{"formula": "ordered Mg₀.₅Zn₀.₅SiO₃", "sg": "#146", "xc": "SevenNet-0+D3(BJ) (machine-learned potential)", "G_VRH [GPa]": 94.05, "Young's modulus (Voigt–Reuss–Hill average) [GPa]": 238.7, "stiffness matrix element C11 [GPa]": 388.2, "stiffness matrix element C12 [GPa]": 134.0, "stiffness matrix element C13 [GPa]": 63.18, "stiffness matrix element C33 [GPa]": 288.4}
{"formula": "Cs2RbI3", "sg": "I4/mmm", "xc": "MACE-MPA-0+D3(BJ) (machine-learned potential)", "G_VRH [GPa]": 4.65, "Young's modulus (Voigt–Reuss–Hill average) [GPa]": 12.14, "stiffness matrix element C11 [GPa]": 16.66, "stiffness matrix element C12 [GPa]": 12.29, "stiffness matrix element C13 [GPa]": 2.26, "stiffness matrix element C33 [GPa]": 26.36}
{"formula": "ordered SnTe₀.₇₅Se₀.₂₅", "sg": "#160", "xc": "DFT-PBEsol", "G_VRH [GPa]": 23.85, "Young's modulus (Voigt–Reuss–Hill average) [GPa]": 59.55, "stiffness matrix element C11 [GPa]": 73.93, "stiffness matrix element C12 [GPa]": 18.63, "stiffness matrix element C13 [GPa]": 30.28, "stiffness matrix element C33 [GPa]": 50.90}
{"formula": "ordered ZnS₀.₅Se₀.₅", "sg": "#160", "xc": "DFT-PBEsol", "G_VRH [GPa]": 31.50, "Young's modulus (Voigt–Reuss–Hill average) [GPa]": 82.36, "ΔE (vs. Cm phase) [meV atom⁻¹]": 5.36}